DFT results

## KNa2YI6 [R3], neutral interstitial hydrogen atom, 30-atom supercell, referenced to the pure elements
HSE06 results
remark: doubtful: it includes the strain energy of another functional's geometry
formation energy E_f: 2.1 eV

## MgBi2O6 [P4_2/mnm], sodium at the bismuth position, site fraction 1/8
GGA-PBEsol results
theoretical ε(lowest unoccupied) − ε(highest occupied): 0.000 eV

## (11-20)-oriented CuPbF6 surface [R-3], film thickness 10.8 Å
MS-PBEl results
net magnetization: 0.1 μB per atom

## Ag2P2O7 [C2/m], neutral vacant oxygen site (site 2 of 3), 33 atoms per supercell
BLYP results
electronic density of states near the Fermi level (within about 0.4 eV): 0.302 states/eV per atom

## (1 0 0)-oriented Pd2PtSn2 surface [Cmc2_1], film thickness 4.3 Å
LDA results
remark: doubtful: it includes the strain energy of another functional's geometry
specific surface energy: 1.4 J/m2

## Sr3EuMg4Bi8 [Amm2]
HSEsol results
remark: doubtful: it includes the strain energy of another functional's geometry
EuMgBi2–SrMgBi2 mixing energy (I4/mmm endmembers as reference): -1.327 meV atom⁻¹

## (11-20)-oriented Ir3RhCo4 surface [R3m], film thickness 4.0 Å
GGA-PBEsol results
specific surface energy: 2.9 J/m2

## Co2IrNi3GeSi5 [Pmm2]
PBEsol+DMFT results
maximum dynamically screened moment of a d shell in the paramagnetic state: 0.352 Bohr magnetons
largest unscreened (instantaneous) d-shell local moment: 1.370 Bohr magnetons
mass enhancement m*/m: 1.494

## Rb2PdI6 [I4/m], neutral I vacancy (5-fold site), 36-atom cell
HSE06 results
total spin moment per cell: 1 Bohr magnetons
largest single-site spin moment (m_max): 0.346 Bohr magnetons

## WNbS4 [P-6m2], neutral vacant tungsten site, 24 atoms per supercell
r2SCAN+D3(BJ) results
electronic density of states near the Fermi level (within about 0.4 eV): 0.611 states/eV per atom

## MgRhCu2 [P4/mmm]
r2SCAN+D3(BJ) results
electronic density of states near the Fermi level (within about 0.4 eV): 0.489 states/eV per atom

## Zr3PbO8 [I-42m], neutral vacant zirconium site (4-fold site), 24 atoms per supercell
SCAN+rVV10 results
total spin moment per cell: 4 Bohr magnetons
largest single-site spin moment (m_max): 0.702 Bohr magnetons

## Cr4ZnC2P [P-6m2]
HSE06 results
electronic density of states near the Fermi level (within about 0.4 eV): 0.497 states/eV per atom

## Er4Co4B3C [Fmmm]
GGA-PBEsol results
ΔH_f: -0.1 eV atom⁻¹

## geikielite (MgTiO3) [R-3]
r2SCAN+D3(BJ) results
theoretical bandgap energy: 4.1 eV
observed: band gap = 3.7 eV (geikielite)

## Sc3Zr3FeBi2 [P-62m], neutral Sc-on-Zr antisite, 27-atom cell, from the pure elements
HSE06 results
remark: doubtful: it includes the strain energy of another functional's geometry
formation energy E_f: -1.2 eV